Within DFT-r2SCAN, a dilute solid solution of vanadium in Ti2TaW2C5 in R-3m, rhombohedral is found to have a heat of solution of V on Ta's site of -2.28 eV, a heat of solution of V on Ta's site at saturation of -1.07 eV and a change of volume by one atom of V on Ta's site of -3.0 Å³.